Calculated properties

## tetragonal GeO₂ (germanium(IV) oxide) in I4̄2d
r²SCAN results
rms displacement along one axis at 298 K (Ge): 0.097 Å
rms displacement along one axis at 298 K (O): 0.123 Å

## CuMg(SO4)2 in P21/c
r²SCAN results
rms displacement along one axis at 298 K (Cu): 0.095 Å
rms displacement along one axis at 298 K (Mg): 0.083 Å
rms displacement along one axis at 298 K (S): 0.073 Å
rms displacement along one axis at 298 K (O): 0.098 Å

## KCo2Se2 in I4/mmm
r²SCAN results
rms displacement along one axis at 298 K (K): 0.144 Å
rms displacement along one axis at 298 K (Co): 0.105 Å
rms displacement along one axis at 298 K (Se): 0.101 Å

## SmPd2Al3 in P6/mmm
r²SCAN results
rms displacement along one axis at 298 K (Sm): 0.077 Å
rms displacement along one axis at 298 K (Pd): 0.081 Å
rms displacement along one axis at 298 K (Al): 0.084 Å